Computed values

PBEsol+DMFT run on FeTeSe (No. 10), Cl_Se, 1 out of 8 finished: largest lasting moment of a d shell in the paramagnet = 0.359 μB, largest instantaneous moment of a d shell = 1.668 μB
PBEsol+DMFT run on intermetallic CoCuIn2 (No. 191) finished: largest lasting moment of a d shell in the paramagnet = 0.808 μB, largest instantaneous moment of a d shell = 1.558 μB
PBEsol+DMFT run on tungsten iron phosphide W2Fe3P (No. 194), (10-10) surface, thickness t = 12.3 Å finished: largest lasting moment of a d shell in the paramagnet = 1.784 μB, largest instantaneous moment of a d shell = 2.324 μB, mass enhancement of the quasiparticles = 2.161
PBEsol+DMFT run on scandium titanium boride Sc2TiB6 (No. 191), (10-10) surface, thickness t = 4.6 Å finished: largest lasting moment of a d shell in the paramagnet = 0.096 μB, largest instantaneous moment of a d shell = 1.506 μB, mass enhancement of the quasiparticles = 1.038
PBEsol+DMFT run on BaSrCaRuO6 (No. 216) (remark: not the ground state) finished: largest lasting moment of a d shell in the paramagnet = 1.387 μB, largest instantaneous moment of a d shell = 2.082 μB, mass enhancement of the quasiparticles = 2.207
PBEsol+DMFT run on tantalum chromium gallium carbide TaCrGaC (No. 164) finished: largest lasting moment of a d shell in the paramagnet = 0.430 μB, largest instantaneous moment of a d shell = 1.989 μB
PBEsol+DMFT run on Tl2MnSnCl6 (R-3) (remark: not the ground state) finished: largest lasting moment of a d shell in the paramagnet = 4.825 μB, largest instantaneous moment of a d shell = 4.843 μB
PBEsol+DMFT run on intermetallic Sc3RhGa2 (No. 123), (110) surface, thickness t = 4.6 Å finished: largest lasting moment of a d shell in the paramagnet = 0.037 μB, largest instantaneous moment of a d shell = 1.197 μB, mass enhancement of the quasiparticles = 1.004
PBEsol+DMFT run on niobium arsenide Nb5As4 (No. 87) finished: largest lasting moment of a d shell in the paramagnet = 0.087 μB, largest instantaneous moment of a d shell = 1.721 μB
PBEsol+DMFT run on WMoGe4 (Cmmm) finished: largest lasting moment of a d shell in the paramagnet = 0.000 μB, largest instantaneous moment of a d shell = 1.708 μB, mass enhancement of the quasiparticles = 1.039
PBEsol+DMFT run on FeNbGe2 (P4/nmm), V substituting for Nb, 1 in 8 finished: largest lasting moment of a d shell in the paramagnet = 1.937 μB, largest instantaneous moment of a d shell = 2.396 μB
PBEsol+DMFT run on rubidium iron sulfide Rb4Fe2S5 (No. 2), v_Fe^{×} (site 2 of 2), cell size N_atoms = 44 (remark: not the ground state) finished: largest lasting moment of a d shell in the paramagnet = 2.882 μB, largest instantaneous moment of a d shell = 3.071 μB
PBEsol+DMFT run on CaFeSbO5 (No. 15), Ni_Fe, 1 out of 4 finished: largest lasting moment of a d shell in the paramagnet = 4.653 μB, largest instantaneous moment of a d shell = 4.685 μB
PBEsol+DMFT run on magnesium molybdenum oxide Mg2Mo3O8 (No. 186), Sc_Mo, 1 out of 6 (remark: doubtful: a label or description may not fit the structure that was computed) finished: largest lasting moment of a d shell in the paramagnet = 0.299 μB, largest instantaneous moment of a d shell = 1.589 μB
PBEsol+DMFT run on intermetallic SrCu4Sn (No. 216), Mn_Cu, 1 out of 16 finished: largest lasting moment of a d shell in the paramagnet = 3.606 μB, largest instantaneous moment of a d shell = 3.702 μB
PBEsol+DMFT run on Mo3VS6Se2 (No. 156), Va_Mo^{×} (site 2 of 3), cell size N_atoms = 36 finished: largest lasting moment of a d shell in the paramagnet = 0.548 μB, largest instantaneous moment of a d shell = 1.836 μB